Simulation summary

Compound  Symmetry  Case  Theory  Remark  Result
a free-standing (001) film of 2 cation layers cut from polar orthorhombic (Pca21) HfO2  -  polar axis c, with 1 × (OH⁻ added on the positive face and H⁺ added on the negative face) per 26 Å² cell  PBEsol on r²SCAN+rVV10 geometries  not checked against measurements  surface energy (mean of both faces, relative to the crystal and free H2O at 0 K) 1.15 J/m2; energy relative to the bulk monoclinic (P21/c) phase and free H2O at 0 K 1000.1 meV per cation; energy of the crystal that it was cut from relative to the bulk monoclinic (P21/c) phase 60.0 meV per cation
melt-quenched amorphous InGaZnO4 (quench rate 3 K/ps)  -  Zn atom (bonded to 5 O; 3.21 Å from the defect) at an O vacancy (charge +2; the missing O was bonded to 2 Ga and 1 Zn; nearest metals Ga at 1.9 Å, Zn at 1.9 Å, Ga at 2.0 Å, Zn at 3.2 Å and Zn at 3.3 Å)  HSE06 on r²SCAN geometries  such values missed their lab check; a learned potential made the glass  quadrupole coupling C_Q of ⁶⁷Zn 19.2 MHz
the aqueous cleavage of the Si-O bond of Si(CH3)3-OSi(OH)3 (a cluster model of a silylated oxide or low-k film) by H2O2 (keeping its O-O bond)  -  3 further explicit waters, etchant at 1 mol/L, associative path  ωB97M-V/SMD//B3LYP-D4  this method missed its lab check  gas-phase electronic part of the Gibbs energy barrier at 25 °C 54.9 kJ/mol; continuum solvation part of the Gibbs energy barrier at 25 °C 14.3 kJ/mol; zero-point part of the Gibbs energy barrier at 25 °C 7.5 kJ/mol; thermal enthalpy part of the Gibbs energy barrier at 25 °C -4.0 kJ/mol; entropic (-TΔS) part of the Gibbs energy barrier at 25 °C 64.0 kJ/mol
gaseous [ZnF2]2  -  name: zinc difluoride dimer  ωB97X-D3(BJ)  -  Hirshfeld charge on each Zn atom 0.67 e; least positive Hirshfeld charge on one F atom -0.38 e; most positive Hirshfeld charge on one F atom -0.29 e
a-In-Zn-O (cation ratio In:Zn = 1:5)  -  O atom (bonded to 2 In and 2 Zn; 2.62 Å from the defect) at interstitial H (charge -1; as a hydroxyl; nearest metals Zn at 2.4 Å, Zn at 2.5 Å, Zn at 2.5 Å, Zn at 2.5 Å and Zn at 2.6 Å)  HSE06 on r²SCAN geometries  such values missed their lab check; a learned potential made the glass; it may ionize in a larger cell; metals trap two of the electrons, and in HSE06 such forms are almost never as stable as charge +1  quadrupole coupling C_Q of ¹⁷O 3.60 MHz
dissociation step Mo(HI)(NH)I2(ad) → Mo(NH)I2(ad) + HI(ad) on β-Mo2N(001) with mixed Mo/N termination  -  -  optB88-vdW//rev-vdW-DF2  the same calculation in rev-vdW-DF2 missed its lab check; a bond is so stretched that an adsorbate may be little more than its pieces; the program warned about an electronic state; the path may not begin at the reactant's pose; only an estimate, as no saddle converged  activation barrier from the adsorbed reactant 0.16 eV
Pd–Tl pair (neutral atoms, isolated)  -  lowest-energy state found, with respect to the isolated atoms  scalar-relativistic LDA  not checked against measurements; lacks spin-orbit coupling, which matters here  interaction energy (1.8 Å apart) 5.840 eV; interaction energy (2 Å apart) -0.029 eV; interaction energy (2.2 Å apart) -2.254 eV; interaction energy (2.4 Å apart) -2.911 eV
the gas-phase reaction Sn(NEt2)4 + NH3 → Sn(NH2)(NEt2)3 + HNEt2  -  -  r²SCAN-D4//PBE0-D3(BJ)  not checked against measurements  reaction enthalpy at 298 K -8.1 kJ/mol
gas-phase dissociative ionization e⁻ + RuMeCl → RuCl + CH3⁺ + 2 e⁻  -  -  ωB97M-V//ωB97X-D3(BJ)  not checked against measurements; unsure, as CCSD(T) disagrees; a ground state's spin is unsure  thermochemical threshold energy at 0 K 11.79 eV
amorphous SiO2 with a surface OH concentration of 4.1 per nm²  -  reaction O-H* + Si2H6 → O-SiH3* + SiH4 (first ligand exchange), surface cell area 1.45 nm²  r²SCAN+rVV10  not checked against measurements; one patch of a glass that a learned potential made  adsorption energy before reaction (negative if bound) -0.51 eV; reaction energy (from the separated reactants to the separated products) -1.08 eV; reaction energy (from the separated reactants to the adsorbed products, before desorption) -1.38 eV; desorption energy of the gaseous product 0.30 eV
subsurface O_i in IrSi(011) (Si termination)  -  axes b < a < c, the most weakly bound atom of an adsorbed layer of 5.1 O atoms/nm² (4 per cell), with the others left on the surface, most stable site up to 2.15 Å deep  BEEF-vdW on rescaled rev-vdW-DF2 geometries  the same calculation in rev-vdW-DF2 missed its lab check on pure metals; the layer reconstructs the surface, and other reconstructions may be lower; a whole plane shifted sideways, so it may depend on the slab's size; metastable, as a structure with another adatom moved lies lower; reference state: metastable, as a structure with a displaced host atom lies lower  energy relative to O on the surface 1.10 eV
F-covered Si(100)-p(2×1) with all dimers doubly occupied (one F per dimer Si)  -  C atom (in C4H10Ga; bonded to 2 H, C and Ga; one of 2 alike) of reacted GaEt3 (split into C4H10FGa (with F from the slab, with no bond to the surface) and C2H5 (on Si)), adsorption density 0.85 nm⁻²  PBEsol ΔSCF on r²SCAN+rVV10 geometries  its lab check passed, but had no case like this; other products may be lower  core-level C 1s binding energy (from the vacuum level of the adsorbate-free surface, calibrated to one measured line) 289.78 eV
CF3COOH adsorbed on bare Ge(100), with buckled dimers (p(2×2))  -  coverage 0.78 per nm², intact  RPBE-D3//r²SCAN+rVV10  the same calculation in r2SCAN+rVV10 missed its lab check  adsorption energy (negative if bound) -0.26 eV
gaseous TiH4  -  name: titanium tetrahydride  ωB97M-V//ωB97X-D3(BJ)  not checked against measurements  vertical ionization energy 11.29 eV; vertical electron affinity 1.40 eV; adiabatic electron affinity 1.79 eV; anion vertical detachment energy 2.04 eV
thermal atomic layer deposition of ruthenium on the Ru(0001) surface with Ru(tmm)(CO)3 followed by O3 and then H2  -  doses: 10 Pa for 2 s then 100 Pa for 10 s then 100 Pa for 10 s, with 5 s purges, tmm: trimethylenemethane  a mean-field microkinetic model on optB88-vdW//rev-vdW-DF2 (worse than guessing on published processes)  this model missed its lab check; the model has no sink for the precursor's carbon, so any that stays limits growth  lowest temperature of the ALD window (scanned from 50 to 400 °C) 100 °C
transfer of the cyclo-CCHCHCHCH ligand from the Ni adatom of Ni(cyclo-CCHCHCHCH)* to the Ni(111) surface  -  -  optB88-vdW//rev-vdW-DF2  the same calculation in rev-vdW-DF2 missed its lab check; the saddle has no imaginary mode on a rigid slab  activation barrier from the adsorbed reactant 0.79 eV
polar Pca2₁ ZrO2 with cation-site La and anion-site F fractions of 6.25% and 3.12% respectively  -  zero stress, one Zr30La2O62F2 special quasirandom structure (SQS)  hybrid DFT (HSE06)  not checked against measurements  mean optical permittivity 4.59
borosilicate glass with four B for every 15 Si, containing one interstitial Co atom  -  net charge -1, Fermi energy at midgap, cell average over ground-state sites  DD-PBE0 on r²SCAN geometries  not checked against measurements; the glass is a bond-switching model  solution energy (against a free Co atom) 2.73 eV
(110) surface of tungsten carrying 5.3 Cl per nm² on the terrace  -  etch step *WOCl3 + *Cl → WOCl4(g) (the W is an adatom, and takes Cl from the terrace), surface unit cell of 1.13 nm²  RPBE//r²SCAN+rVV10  not checked against measurements  reaction energy (to the separated products) 2.40 eV; reaction energy (to the adsorbed products, before desorption) 0.51 eV; desorption energy of the gaseous product 1.90 eV
the gas-phase reaction SeMe(SH) → SeMe + SH  -  -  ωB97M(2)//PBE0-D3(BJ)  not checked against measurements  bond dissociation enthalpy at 298 K 240.0 kJ/mol
elementary step cyclo[CCH2CH2CHCHCHCH2CH]* + O* -> cyclo[CCCH2CH2CHCHCHCH2]* + OH* on the Rh(211) surface  -  -  r²SCAN+rVV10//rev-vdW-DF2  not checked against measurements; the slab's lower magnetic state isn't used  reaction energy (each species adsorbed separately) -0.90 eV
ZrO2(-111) (monoclinic, clean surface)  -  surface O atom (bonded to 2 Zr, and to Cl of the adsorbate; 0.1 Å above the adsorbate-free surface's top heavy atom) beside reacted Cl2 (split into Cl (on O) and Cl (on Zr)), adsorption density 0.75 nm⁻²  r²SCAN ΔSCF on r²SCAN+rVV10 geometries  its lab check passed, but had no case like this; other products may be lower  initial-state part of the O 1s shift (relative to the substrate's own line) 1.53 eV
substitutional Mn on Si sites at the (011) twin boundary of MnP-type NiSi  -  solute replacing Si at 0.9 Å from the GB plane, coverage of 1 atom per 0.66 nm²  DFT (r2SCAN)  not checked against measurements  segregation energy from a substitutional site in bulk NiSi (negative if bound) 0.13 eV
β-Si3N4(0001) with surface group densities of 6.0 nm⁻² for NH2 and 6.0 nm⁻² for NH  -  etch step (*N)2(*NH)SnF + HF(g) → (*N)2SnF2···*NH2 (HF adding across the Sn-N back bond (to *NH); Sn in place of the reacting Si atom), 1.50 nm² supercell  r²SCAN+rVV10  the saddle may be that of another motion  change in the cell's outward dipole (at the transition state, from the surface before the step) -0.21 e Å
pair of bare Ru(0001) and, as its reference, amorphous HfO2 with 6.7 OH/nm²  -  initial uptake of tricarbonyl(trimethylenemethane)ruthenium after the inhibitor 3-hexyne (100 Pa; a full layer wherever it stays), under 10 Pa of precursor  transition-state theory on r²SCAN+rVV10 (no better than guessing on published processes)  this method missed its lab check on sticking probabilities; first steps on ideal surfaces, not a film's selectivity; one patch of a glass that a learned potential made; the limits are for a further step that takes 1 s or no time; this approach missed its lab check on selectivity; uptake on Ru(0001) is rough  lower limit of log10 of the uptake rate on Ru(0001) over that on HfO2 (150 °C) -12.0; lower limit of log10 of the uptake rate on Ru(0001) over that on HfO2 (250 °C) -9.6; lower limit of log10 of the uptake rate on Ru(0001) over that on HfO2 (350 °C) -8.0; upper limit of log10 of the uptake rate on Ru(0001) over that on HfO2 (150 °C) -10.3; upper limit of log10 of the uptake rate on Ru(0001) over that on HfO2 (250 °C) -6.7; upper limit of log10 of the uptake rate on Ru(0001) over that on HfO2 (350 °C) -5.8
N2OSi2  Cmc21  arsenic on the nitrogen site (As_N)  DD-RSH-CAM  -  distance from the As atom to its nearest neighbour, Si (charge +1) 2.20 Å; displacement of the As atom from the lattice site (charge +1) 0.75 Å; distance from the As atom to its nearest neighbour, Si (charge 0) 2.19 Å; displacement of the As atom from the lattice site (charge 0) 1.09 Å; distance from the As atom to its nearest neighbour, Si (charge -2) 2.18 Å; displacement of the As atom from the lattice site (charge -2) 2.22 Å
HF/GaAs(110) (4.4 molecules nm⁻² adsorbed on the clean surface)  -  removal of one surface atom as GaF3(g), surface unit cell of 1.35 nm²  r²SCAN+rVV10  not checked against measurements; an upper bound  removal energy (at the easiest site found, with any ligands taken from the surface) 3.68 eV
Ga dangling bond (backed by three N) with added Cl near the interface of SiO2 on the polar faces of GaN  -  0.7 Å deep in GaN, interface 1, Ga-face (0001) GaN/SiO2  DFT (r2SCAN)  one site in one model; shallow levels aren't counted; a lower structure may be missing; the passivant also bonds to other atoms  stable charge across the gap of GaN 0.00 e
reaction ZrF2(NH2)(g) + e⁻ → ZrF2(g) + NH2⁺(g) + 2e⁻  -  -  B2GP-PLYP-D3(BJ)//ωB97X-D3(BJ)  not checked against measurements; a ground state's spin is unsure  thermochemical threshold energy at 0 K 15.71 eV
clean (110)-oriented RuAl surface  -  surface Ru atom (bonded to 6 Al and 4 Ru, and to O of the adsorbate; 0.1 Å above the adsorbate-free surface's top heavy atom) beside reacted MoO2Cl2 (split into Cl2MoO (on Al and Ru) and O (on Al and Ru)), adsorption density 1.00 nm⁻²  PBEsol ΔSCF on r²SCAN+rVV10 geometries  its lab check passed, but had no case like this; its calibration, in a metal, may not carry over; other products may be lower  core-level Ru 3d5/2 binding energy (from the Fermi level, calibrated to one measured line) 278.73 eV
Rb–W pair (neutral atoms, isolated)  -  in the lowest electronic state located  scalar-relativistic r²SCAN  -  highest occupied orbital energy (0.35 Å apart) -2.56 eV; highest occupied orbital energy (0.4 Å apart) -3.97 eV; highest occupied orbital energy (0.45 Å apart) -4.85 eV; highest occupied orbital energy (0.5 Å apart) -4.92 eV; highest occupied orbital energy (0.6 Å apart) -4.83 eV; highest occupied orbital energy (0.7 Å apart) -4.73 eV
cyclo[CH2CH2CH2CH2CH]* → cyclo[CH2CH2CH2CHCH]* + H* on Ni-terminated δ-Ni2Si(100) (axes b < a < c)  -  -  r²SCAN+rVV10//rev-vdW-DF2  not checked against measurements  reaction energy (each species adsorbed separately) -0.29 eV